Task: estimate the HSE06 hybrid DFT result for C44H32 [P-1].
Answer: computed band gap 1.5 eV

Task: estimate the r2SCAN meta-GGA result for HfTi2IrAu2Al3 [Amm2].
Answer: computed band gap 0.0 eV

Task: estimate the HSE06 hybrid DFT result for NaLa(SO4)2·H2O [P3_121].
Answer: computed band gap 7.7 eV

Task: estimate the HSE06 hybrid DFT result for Ba2YbPuO6 [C2/m].
Answer: computed band gap 3.0 eV